- ordered Hf₀.₅Zr₀.₅Se₁.₅Te₀.₅ (P-3m1, no. 164), phosphorus-for-selenium substitution (site 1 of 3), site fraction 1/18: DFT-r2SCAN density of states within about 0.4 eV of the Fermi level 0.177 states/eV per atom
- In3AlN3As (P3m1), Sn substituting for As, 1 in 4: r2SCAN+rVV10 substitution energy 2.2 eV
- TiNb2Mo4Al (R-3m), (10-10) surface, 3.9 Å film: DFT-r2SCAN surface energy 2.5 J/m²
- HgGaSbTe (R3m), (11-20) surface, 8.9 Å film: DFT-HSE06 ionization potential 5.2 eV
- Y₃ScIr₄ (P4/mmm, no. 123): PET-OMat-S (machine-learned potential) energy of formation -0.8 eV per atom
- (110)-oriented TaNbCo surface (Fmmm, no. 69), 8.5 Å thick: DFT-HSE06 work function 4.1 eV
- Na₄NpO₅ (I4/m, no. 87), phosphorus-for-oxygen substitution (6-fold site), site fraction 1/20: DFT-r2SCAN calculated widest gap near the Fermi level 1.306 eV, calculated gap between filled and empty levels 0.000 eV
- FrCu₃S₂ (P-3m1, no. 164), neutral antisite sulfur on the copper sublattice, periodic cell with 36 atoms: DFT-r2SCAN largest shift of a host atom 0.382 Å
- WPt₉In₂ (P4/mmm, no. 123), neutral indium monovacancy, 24-atom simulation cell, with respect to the elemental phases: DFT-HSE06 (remark: doubtful: it includes the strain energy of another functional's geometry) defect formation energy 3.2 eV
- Ca₅Ge₃ (I4/mcm, no. 140), aluminum-for-germanium substitution (9-fold site), site fraction 1/12: DFT-HSE06 density of states within about 0.4 eV of the Fermi level 0.314 states/eV per atom
- (001)-oriented CdSnGe₂O₆ surface (C2/c, no. 15), 7.9 Å thick: DFT-PBEsol calculated band gap 1.5 eV
- Ga5Al3P5As3 (P1), neutral Al-on-Ga antisite (site 4 of 5), 32-atom cell: DFT-r2SCAN mean outward shift of the defect site's first shell of neighbours 0.007 Å, largest shift of a host atom 0.018 Å
- Sr₂CaI₆ (C2/m, no. 12), sheet, 2-layer slab: HSE06+D3 electron affinity 2.4 eV
- MgAg₅Bi₂Se₈ (I-4m2, no. 119), dopants on mutually distant sites: DFT (LDA) (remark: doubtful: it includes the strain energy of another functional's geometry) interaction energy of the pair (negative for attraction) -0.023 eV
- CuP2 (P21/c), (001) surface, 10.3 Å film: DFT-PBEsol surface energy 1.3 J/m²
- (100)-oriented ordered Cs₀.₅Rb₀.₅BrF surface (I4mm, no. 107), 4.2 Å thick: HSEsol+SOC (remark: doubtful: it includes the strain energy of another functional's geometry) surface energy 0.2 J/m²
- Tl₂ReBr₆ (C2/m, no. 12): DD-r2SCANH (remark: not the ground state) calculated widest gap near the Fermi level 2.701 eV, calculated gap between filled and empty levels 2.701 eV, largest spin moment on one atom 2.659 μB
- Pt₉AgCu₂ (P4/mmm, no. 123), neutral antisite silver on the copper sublattice, 48-atom simulation cell, with respect to the elemental phases: DFT-r2SCAN defect formation energy 0.7 eV
- Ga₂AlNP₂ (Cm, no. 8), neutral gallium self-interstitial, periodic cell with 36 atoms: DFT-HSE06 calculated widest gap near the Fermi level 0.390 eV, calculated gap between filled and empty levels 0.000 eV
- (110)-oriented ScAg₈Zn₂ surface (C2/m, no. 12), 4.0 Å thick: DFT-PBEsol density of states within about 0.2 eV of the Fermi level 0.492 states/eV per atom
- (10-10)-oriented Ti₆Al₂O surface (P-3m1, no. 164), 9.9 Å thick: DFT (LDA) (remark: doubtful: it includes the strain energy of another functional's geometry) surface energy 2.2 J/m²
- BeCdSe2 (Pmc21), (010) surface, 13.9 Å film: DFT-HSE06 mean distance to the nearest neighbour 2.343 Å, distance between the film's outermost nuclei 11.74 Å, shortest distance between two atoms 2.238 Å
- (100)-oriented Ti₂Pd₂In surface (P4/mbm, no. 127), 7.4 Å thick: DFT (LDA) work function 3.9 eV
- Cs₂RuCl₂Br₄ (I4/mmm, no. 139), neutral interstitial hydrogen, periodic cell with 36 atoms: DFT-r2SCAN density of states within about 0.4 eV of the Fermi level 0.324 states/eV per atom, spin polarisation near the Fermi level -94.25 %, net spin moment of the cell 7 μB, largest spin moment on one atom 1.505 μB